Calculated properties

We ran LDA on Cs2HgF4 (space group I4/mmm) (+3% (001) biaxial strain) and found that its lowest Γ-point phonon frequency excluding acoustic modes (imaginary reported as negative) is 29.06 cm⁻¹ and its average high-frequency dielectric constant is 2.818.
We ran SevenNet-0 (machine-learned potential) on InGaSb2 (space group P3m1) and found that its lowest Γ-point phonon frequency excluding acoustic modes (imaginary reported as negative) is 41.33 cm⁻¹.